Simulation summary

## monoclinic PtZr₂Ge(010) surface [P2₁/m], 5.9 Å thick film
HSE06 hybrid DFT results
computed band-gap energy: 0.00 eV

## triclinic TiMg₂O₄ [P1̄]
HSE06 hybrid DFT results
computed band-gap energy: 4.33 eV

## monoclinic BiScSe₃ [Cm]
HSE06+D3(BJ) results
computed band-gap energy: 1.66 eV

## orthorhombic Ag₂CaGeF₈ [Cmmm]
DFT-LDA results
computed band-gap energy: 1.57 eV

## RbAuSeS2 [C2/c], (010) surface, 12.4 Å film
r2SCAN meta-GGA results
computed band-gap energy: 2.06 eV

## tetragonal Al₂CuAgTe₄(100) surface [I4̄2m], 6.1 Å thick film
HSEsol results
computed band-gap energy: 1.40 eV

## orthorhombic Al₂InAsSb₂(010) surface [Imm2], 19.4 Å thick film
HSE06 hybrid DFT results
computed band-gap energy: 1.22 eV

## orthorhombic ZrHfBa₃O₇ [Cmcm]
LMBJ results
computed band-gap energy: 4.53 eV

## B19 PtV
optB86b-vdW results
computed band-gap energy: 0.00 eV

## monoclinic Ga₆InP₄Sb₃ [Cm]
HSE06 hybrid DFT results
computed band-gap energy: 0.74 eV

## monoclinic Bi₂In₃Ba₂ [C2/m]
HSE12s results
computed band-gap energy: 0.00 eV

## tetragonal Zn₄AuPd₃(110) surface [P4/mmm], 6.1 Å thick film
HSE06 hybrid DFT results
computed band-gap energy: 0.00 eV

## Nb8In [I4/mmm], (100) surface, 14.7 Å film
r2SCAN meta-GGA results
computed band-gap energy: 0.00 eV

## trigonal In₂AuNiPd [P3m1]
HISS results
computed band-gap energy: 0.00 eV

## monoclinic ZrHfS₂Te₂ [P2/m], 2D form, 2 monolayers
rev-vdW-DF2 results
computed band-gap energy: 0.00 eV

## monoclinic KRbSb₂S₄(100) surface [C2], 19.0 Å thick film
r²SCAN+D3(BJ) results
computed band-gap energy: 1.89 eV